Calculated properties

[SevenNet-0 (machine-learned potential)] orthorhombic perovskite SrNbO₃: energy of formation = -2.80 eV per atom
[vdW-DF-cx] ordered Mg₀.₄Cd₀.₄Hg₀.₂Te₀.₆Se₀.₄ in No. 5: mean electron mass = 0.10 electron masses
[HSE06@PBE] Hf2ZrS4Te2 in C2/m: calculated band gap = 0.83 eV
[r2SCAN meta-GGA] V2TaMoC4 in C2/m, (010) surface, 4.5 Å film: surface energy = 3.22 J/m²
[DFT (PBE)] ScAlN2 in Cm (remark: doubtful: the cell and its end members may not have kept one structure): energy of mixing from AlN and ScN in the P63mc structure = 109.6 meV/atom
[vdW-DF-C09] HfZrTiN₃ in No. 156, neutral vacancy on the nitrogen sublattice (next to 3 Ti and 3 Zr), 24 atoms/cell: density of states within about 0.4 eV of the Fermi level = 0.384 states/eV per atom
[EAM (force field)] CoNi₂Cu₂ in No. 139 (remark: without LO-TO splitting): top optical phonon = 296 cm⁻¹
[DFT (PBE)] RuAg₂(111) surface in No. 225, film 10.8 angstroms in thickness: net moment = 0.67 μB per atom